crystal & space group & functional & remark & result \\
\hline
Zn7S4Se3 & R3m & AM05 & - & calculated band-gap energy 1.46 eV \\
Al$_{2}$CoTi & P4/mmm & LDA & - & lowest q = 0 optical phonon frequency ν$_{opt}$ (minus sign if imaginary) 145.7 cm⁻¹ \\
MoCaPb$_{2}$O$_{6}$ & C2/m & revTPSS & doubtful: it includes the strain energy of another functional's geometry & ΔH$_{f}$ -1.89 eV/atom \\
LaYCuZn & F-43m & PBEsol+SOC & - & ΔH$_{f}$ -0.20 eV/atom \\